r2SCAN+rVV10 run on TbZrSb in I4/mmm, No. 139 finished: density = 8.19 g/cm³, energy above competing phases = -24 meV/atom, states at Fermi level = 0.94 per eV per atom
DFT (PBEsol) run on aluminum diboride (AlB2) in P6/mmm, No. 191 finished: density = 3.18 g/cm³, energy above competing phases = 2 meV/atom, states at Fermi level = 0.12 per eV per atom; vs measured: density = 3.17 g/cm³ (hexagonal, X-ray)